First-principles data

1. Si(100)-2×1:Cl, with a single Cl on every dimer atom, PCl3 adsorbed, 1.18 nm² cell, gas at 10 Pa: transition-state theory on rev-vdW-DF2//r²SCAN+rVV10 (remark: not checked against measurements) lg θ_eq for molecular adsorption at 250 °C, with no reactions considered -10.0